HSE03 gives HfAlIr2 (Fm-3m, cubic) an electronic density of states near the Fermi level (within about 0.2 eV) of 0.777 states/eV per atom and an avg. Fermi velocity vF of 3.777 10⁵ m/s.